First-principles data

Task: estimate the r2SCAN+rVV10 result for Im-3m Nb(110) on P63/mmc BaAgSb(10-10).
Answer: minimum atom–atom distance between film and substrate 2.81 Å and interface dipole 1.29 eV